ordered MgSiAs1.5P0.5 (space group C2, No. 5) | r2SCAN | distance to the next valence band 0.22 eV